First-principles data

Si0.5Ge0.5(100)-(2×1), with one Cl on each dimer atom, recoil ejection of GeCl from the surface, kick 50° from the outward normal at a random open azimuth to the group GeCl as a whole, which has 2 Ge-Ge and 1 Ge-Si bonds to the surface and whose Ge lies 2.05 Å below the highest atom, 1.22 nm² cell at 0 K, one trajectory after a recoil of 8.153 eV by r2SCAN molecular dynamics -> GeCl kinetic energy perpendicular to the surface at 216.6 fs 1.12 eV, GeCl kinetic energy perpendicular to the surface at 254.24 fs 0.94 eV, GeCl kinetic energy perpendicular to the surface at 293.99 fs 0.66 eV, GeCl kinetic energy perpendicular to the surface at 345.49 fs 0.44 eV, GeCl kinetic energy perpendicular to the surface at 405.11 fs 0.39 eV